DFT results

Task: estimate the r²SCAN result for SmCr2B6 (Immm).
Answer: resistivity × MFP, worst axis 22.3 ×10⁻¹⁶ Ω m²

Q: What does r²SCAN give for trigonal Pd3Pt4Ag2 (P3m1)?
A: The resistivity × MFP, worst axis is 21.9 ×10⁻¹⁶ Ω m² and the current spin polarization is 1 %.

Q: What does r²SCAN give for CaNi4SbAs2 (P4/mmm)?
A: The resistivity × MFP, worst axis is 17.9 ×10⁻¹⁶ Ω m².

Task: estimate the r²SCAN result for CrIr2 (Pnma).
Answer: resistivity × MFP, worst axis 29.1 ×10⁻¹⁶ Ω m²

Task: estimate the r²SCAN result for monoclinic Ca8Ag2Sn (C2/m).
Answer: resistivity × MFP, worst axis 46.7 ×10⁻¹⁶ Ω m²

Task: estimate the r²SCAN result for orthorhombic Ni2Pd3Pt3 (Immm).
Answer: resistivity × MFP, worst axis 8.88 ×10⁻¹⁶ Ω m² and current spin polarization 13 %

Q: What does r²SCAN give for tetragonal SrNiSiN (P4/nmm)?
A: The resistivity × MFP, worst axis is 51.9 ×10⁻¹⁶ Ω m².

Task: estimate the r²SCAN result for tetragonal V2Co9Pd (P4/mmm).
Answer: resistivity × MFP, worst axis 15.2 ×10⁻¹⁶ Ω m² and current spin polarization -25 %